First-principles data

| formula | space group | method | result |
|---|---|---|---|
| PuCa6O8 | Fm-3m, No. 225 | r2SCAN shifted to the HSE06 gap | direct absorption edge (α = 10 μm⁻¹) 6.73 eV; α at 589 nm (direct transitions only) 0.00 per μm; limiting efficiency of a 0.5-micrometre-thick solar cell based on the direct absorption spectrum 0.0 % |
| Sr2InTaO6 | Fm-3m | r2SCAN shifted to the HSE06 gap | direct absorption edge (α = 10 μm⁻¹) 6.30 eV; α at 589 nm (direct transitions only) 0.00 per μm; limiting efficiency of a 0.5-micrometre-thick solar cell based on the direct absorption spectrum 0.0 % |
| LaSr2SbO6 | Fm-3m, No. 225 | r2SCAN shifted to the HSE06 gap | direct absorption edge (α = 10 μm⁻¹) 6.73 eV; α at 589 nm (direct transitions only) 0.00 per μm; limiting efficiency of a 0.5-micrometre-thick solar cell based on the direct absorption spectrum 0.0 % |
| RuMgYb2O6 | R-3, No. 148 | r2SCAN shifted to the HSE06 gap | direct absorption edge (α = 10 μm⁻¹) 1.89 eV; limiting efficiency of a 0.5-micrometre-thick solar cell based on the direct absorption spectrum 23.8 % |
| MgCaK2H6 | Fm-3m, No. 225 | r2SCAN shifted to the HSE06 gap | direct absorption edge (α = 10 μm⁻¹) 5.26 eV; α at 589 nm (direct transitions only) 0.00 per μm; limiting efficiency of a 0.5-micrometre-thick solar cell based on the direct absorption spectrum 0.0 % |
| SrS (strontium sulphide) | Pm-3m, No. 221 | r2SCAN shifted to the HSE06 gap | direct absorption edge (α = 10 μm⁻¹) 3.41 eV; α at 589 nm (direct transitions only) 0.00 per μm; limiting efficiency of a 0.5-micrometre-thick solar cell based on the direct absorption spectrum 3.1 % |
| ZnLi6I8 | Fm-3m, No. 225 | r2SCAN+rVV10 shifted to the HSE06 gap | direct absorption edge (α = 10 μm⁻¹) 4.69 eV; α at 589 nm (direct transitions only) 0.00 per μm; limiting efficiency of a 0.5-micrometre-thick solar cell based on the direct absorption spectrum 2.4 % |
| GaRbCs2F6 | Fm-3m, No. 225 | r2SCAN shifted to the HSE06 gap | direct absorption edge (α = 10 μm⁻¹) 9.43 eV; α at 589 nm (direct transitions only) 0.00 per μm; limiting efficiency of a 0.5-micrometre-thick solar cell based on the direct absorption spectrum 0.0 % |
| IrRuLi4O6 | C2, No. 5 | r2SCAN shifted to the HSE06 gap | direct absorption edge (α = 10 μm⁻¹) 1.14 eV; limiting efficiency of a 0.5-micrometre-thick solar cell based on the direct absorption spectrum 28.7 % |
| ZrGeF6 | Fm-3m, No. 225 | r2SCAN shifted to the HSE06 gap | direct absorption edge (α = 10 μm⁻¹) 6.29 eV; α at 589 nm (direct transitions only) 0.00 per μm; limiting efficiency of a 0.5-micrometre-thick solar cell based on the direct absorption spectrum 0.0 % |
| Na4BrCl3 | Pm-3m, No. 221 | r2SCAN shifted to the HSE06 gap | direct absorption edge (α = 10 μm⁻¹) 6.87 eV; α at 589 nm (direct transitions only) 0.00 per μm; limiting efficiency of a 0.5-micrometre-thick solar cell based on the direct absorption spectrum 0.0 % |
| VMgTl2F6 | Fm-3m, No. 225 | r2SCAN+U shifted to the HSE06 gap | direct absorption edge (α = 10 μm⁻¹) 5.66 eV; α at 589 nm (direct transitions only) 0.00 per μm; limiting efficiency of a 0.5-micrometre-thick solar cell based on the direct absorption spectrum 1.0 % |